PBEsol ΔSCF on r2SCAN+rVV10 geometries run on bare monoclinic ZrO2(-111), Mg atom (bonded to 3 C, and to 3 O of the surface) of intact adsorbed MgCp2, coverage 0.75 per nm² (remark: not checked against measurements; partly dissociated, with a bond stretched by over 18%) finished: Mg 2p3/2 core-level shift vs. Mg bonded to 10 C in gas-phase magnesocene = -1.47 eV